When TaCsO₃ (space group R3m) is calculated with r²SCAN (remark: without LO-TO splitting), the top zone-centre optical mode is 605 cm-1.

We ran r²SCAN on Ti₂SrBaO₆ (space group Pmm2) (remark: without LO-TO splitting) and found that its top zone-centre optical mode is 779 cm-1.

We ran r2SCAN+rVV10 on TlPdKAs₂ (space group Cmcm) (remark: without LO-TO splitting) and found that its top zone-centre optical mode is 276 cm-1.

When Li2HgOCl2 (space group Cmc21) is calculated with r2SCAN+rVV10 (remark: without LO-TO splitting), the top zone-centre optical mode is 610 cm-1.